Simulation summary

Crystal & System & Method & ¹⁷O isotropic hyperfine coupling constant [MHz] & Oxygen-17 anisotropic hyperfine constant b, defined by A∥ = a + 2b [MHz] & ¹⁷O quadrupolar coupling constant C_Q [MHz] & Quadrupole asymmetry parameter & Atomic spin population (Voronoi partitioning) [electrons] & l = 0 projected spin population in the atom's PAW sphere [electrons] \\
\hline
monoclinic HfO2 & Au-for-Hf substitution, charge +2, spin 1/2, about C1 symmetry, nucleus: O with 1 Au at 2.07 Å and 3 Hf at 2.23 to 2.54 Å, 2.55 Å from the atom with the most spin & HSE06 hybrid DFT & -11.7 & -9.48 & -8.15 & 0.21 & 0.055 & 0.002 \\